Computed values

- Mn on the Ni site at the (011) twin boundary in MnP-type NiSi, solute coverage of one atom per 0.66 nm²: r2SCAN meta-GGA (remark: not checked against measurements) Rice-Wang ΔW$_{sep}$ per solute, most favorable free-surface site on either side of the fracture (< 0 embrittling) 0.11 eV, Δ(2γ_int), solute at its most stable site on either fracture surface 0.03 J/m^2, free-surface segregation energy ΔE$_{seg}$^FS in NiSi, relative to the solute on a substitutional bulk site, for the most stable site on either fracture surface (negative = segregation favored) 0.03 eV